First-principles data

Crystal  Symmetry  Theory  Remark  Mixing energy relative to In3Al2PAs4 and In3Ga2PAs4 in the Imm2 structure [meV per atom]
monoclinic In3AlGaPAs4  No. 5  HSE12  doubtful: it includes the strain energy of another functional's geometry  0.311